Relaxed structures from a DFT study of I on Te's site in CdTe (F-43m)

They can include metastable forms, forms that only their symmetry keeps from distorting, and reference structures, such as a clean host or a free molecule. Many lattices were held, and may come from another functional. Learned potentials proposed many of the starting structures, and made any amorphous part.

A supercell with the defect (108 Cd, 1 I and 107 Te atoms, charge +1), relaxed in r2SCAN:
216
Lattice="0 0 19.6721 0 19.6724 0 -19.6724 0 0" pbc="T T T"
Cd -0.003 6.518 0.004
Cd -16.355 9.839 0.004
Cd -6.598 13.113 0.003
Cd -3.276 16.435 0.003
Te -18.029 1.64 1.64
Te -11.475 1.64 1.639
Te -4.923 1.639 1.639
Te -14.751 4.914 1.637
Te -8.2 4.915 1.642
Te -1.639 4.897 1.639
Te -18.02 8.183 1.613
Te -11.476 8.192 1.639
Te -14.733 11.475 1.64
Te -8.218 11.476 1.639
I -1.638 11.474 1.644
Te -11.476 14.759 1.639
Te -4.931 14.768 1.611
Te -14.751 18.036 1.642
Te -8.2 18.037 1.636
Te -1.64 18.054 1.639
Te -4.93 8.184 1.667
Te -18.02 14.767 1.669
Cd -16.388 0.005 3.28
Cd -9.839 0.003 3.281
Cd -3.288 0.013 3.287
Cd -19.664 3.267 3.287
Cd -13.112 3.276 3.281
Cd -6.564 3.275 3.28
Cd -16.38 6.544 3.282
Cd -3.274 6.518 3.275
Cd -9.841 6.552 3.28
Cd -13.103 9.827 3.288
Cd -6.597 9.841 3.274
Cd -16.354 13.11 3.276
Cd -9.849 13.124 3.287
Cd -13.111 16.4 3.28
Cd -6.572 16.408 3.281
Cd -0.005 16.434 3.275
Cd -19.528 9.691 3.424
Cd -3.431 13.267 3.426
Te -14.753 1.641 4.92
Te -8.198 1.638 4.92
Te -1.64 1.639 4.923
Te -18.033 4.92 4.918
Te -11.476 4.917 4.92
Te -4.922 4.913 4.922
Te -14.756 8.197 4.918
Te -8.201 8.193 4.922
Te -1.666 8.182 4.932
Te -4.931 11.449 4.93
Te -18.02 11.501 4.933
Te -11.476 11.475 4.922
Te -14.749 14.759 4.922
Te -8.194 14.754 4.917
Te -1.611 14.767 4.933
Te -18.029 18.038 4.922
Te -11.474 18.034 4.92
Te -4.918 18.03 4.917
Cd -13.114 0.002 6.559
Cd -6.561 0 6.559
Cd 0.002 0.005 6.563
Cd -16.391 3.279 6.56
Cd -9.838 3.278 6.559
Cd -3.281 3.275 6.563
Cd -19.668 6.543 6.571
Cd -13.115 6.555 6.56
Cd -6.562 6.554 6.561
Cd -16.38 9.832 6.572
Cd -9.841 9.835 6.562
Cd -3.275 9.838 6.597
Cd -13.111 13.117 6.563
Cd -6.572 13.119 6.57
Cd -0.002 13.111 6.597
Cd -16.39 16.398 6.561
Cd -9.836 16.397 6.559
Cd -3.282 16.408 6.571
Te -18.031 1.641 8.198
Te -11.475 1.639 8.198
Te -4.92 1.638 8.197
Te -14.753 4.917 8.198
Te -8.198 4.917 8.197
Te -1.642 4.914 8.2
Te -18.033 8.197 8.195
Te -11.476 8.195 8.198
Te -4.922 8.192 8.202
Te -14.75 11.478 8.2
Te -8.2 11.473 8.2
Te -1.639 11.475 8.218
Te -18.029 14.759 8.203
Te -11.474 14.756 8.197
Te -4.918 14.753 8.194
Te -14.753 18.034 8.197
Te -8.197 18.033 8.197
Te -1.637 18.037 8.2
Cd -16.391 0.002 9.837
Cd -9.837 0.001 9.837
Cd -3.282 0.004 9.839
Cd -19.67 3.276 9.838
Cd -13.114 3.278 9.837
Cd -6.56 3.278 9.837
Cd -16.391 6.555 9.836
Cd -9.838 6.556 9.837
Cd -3.281 6.552 9.84
Cd -19.664 9.827 9.848
Cd -13.112 9.834 9.839
Cd -6.564 9.835 9.84
Cd -16.387 13.117 9.841
Cd -9.839 13.118 9.838
Cd -3.288 13.124 9.848
Cd -13.114 16.396 9.837
Cd -6.561 16.397 9.835
Cd 0.001 16.4 9.84
Te -14.753 1.639 11.476
Te -8.198 1.64 11.475
Te -1.639 1.64 11.475
Te -18.031 4.917 11.474
Te -11.475 4.917 11.476
Te -4.92 4.917 11.477
Te -14.753 8.195 11.474
Te -8.198 8.195 11.477
Te -1.639 8.192 11.476
Te -18.028 11.475 11.475
Te -11.475 11.476 11.475
Te -4.923 11.476 11.476
Te -14.753 14.756 11.477
Te -8.198 14.756 11.474
Te -1.64 14.759 11.475
Te -18.031 18.034 11.477
Te -11.476 18.034 11.475
Te -4.921 18.034 11.474
Cd -19.67 0.004 13.111
Cd -13.114 0.001 13.114
Cd -6.56 0.002 13.113
Cd -16.391 3.277 13.113
Cd -9.838 3.278 13.114
Cd -3.282 3.277 13.112
Cd -13.114 6.556 13.114
Cd -6.56 6.556 13.115
Cd 0.002 6.552 13.11
Cd -16.388 9.835 13.11
Cd -9.839 9.834 13.111
Cd -3.288 9.827 13.102
Cd -19.664 13.124 13.101
Cd -13.112 13.117 13.112
Cd -6.564 13.117 13.11
Cd -16.391 16.397 13.115
Cd -9.838 16.396 13.113
Cd -3.281 16.4 13.109
Te -18.029 8.193 14.749
Te -1.639 11.476 14.732
Te -4.923 14.759 14.748
Te -18.031 1.638 14.753
Te -11.476 1.639 14.753
Te -4.92 1.641 14.753
Te -14.753 4.917 14.753
Te -8.197 4.918 14.754
Te -1.637 4.915 14.751
Te -11.474 8.195 14.753
Te -4.917 8.198 14.757
Te -14.751 11.473 14.751
Te -8.201 11.478 14.75
Te -18.034 14.754 14.756
Te -11.477 14.756 14.753
Te -14.754 18.033 14.754
Te -8.198 18.034 14.753
Te -1.642 18.037 14.75
Cd -16.392 0 16.391
Cd -9.838 0.002 16.391
Cd -3.281 0.005 16.387
Cd -13.114 3.278 16.391
Cd -6.56 3.28 16.391
Cd 0.001 3.274 16.387
Cd -3.282 6.544 16.379
Cd -16.39 6.554 16.39
Cd -9.836 6.556 16.391
Cd -13.111 9.836 16.387
Cd -6.572 9.833 16.379
Cd -0.005 9.84 16.352
Cd -16.381 13.119 16.379
Cd -9.841 13.117 16.387
Cd -3.276 13.112 16.352
Cd -19.669 16.408 16.379
Cd -13.116 16.397 16.391
Cd -6.562 16.398 16.389
Te -14.753 1.637 18.031
Te -8.198 1.641 18.031
Te -1.64 1.639 18.028
Te -18.029 4.913 18.028
Te -11.474 4.917 18.031
Te -4.917 4.921 18.034
Te -14.749 8.193 18.028
Te -8.194 8.198 18.034
Te -1.61 8.183 18.019
Te -18.02 11.447 18.018
Te -11.476 11.476 18.028
Te -4.932 11.504 18.019
Te -14.757 14.753 18.034
Te -8.202 14.759 18.028
Te -1.669 14.769 18.018
Te -18.034 18.03 18.034
Te -11.478 18.034 18.031
Te -4.923 18.039 18.028
Cd -3.429 9.685 19.52
Cd -19.516 13.27 19.517
Cd -19.664 0.013 19.663
Cd -13.113 0.003 19.67
Cd -6.564 0.005 19.67
Cd -16.388 3.274 19.67
Cd -9.839 3.277 19.669
Cd -3.288 3.267 19.663
Cd -6.571 6.545 19.668
Cd -13.111 6.552 19.67
Cd -9.849 9.828 19.663
Cd -13.103 13.124 19.664
Cd -16.381 16.407 19.669
Cd -9.841 16.4 19.67
